Simulation summary

Crystal, Symmetry, Method, Remark, Result
zinc oxide (ZnO), -, hybrid DFT (HSE06), -, "largest principal value of the lattice thermal conductivity tensor at room temperature (HSE06, phonon BTE) 58.56 W/m-K"
Ni34Zr3O40 (nickel zirconium oxide), "I4/mmm, #139", r2SCAN+U, without scattering by spins, "orientation-averaged κ_ph at room temperature with all elements monoisotopic (Boltzmann transport, r2SCAN with a Hubbard U correction) 13.06 W/m-K"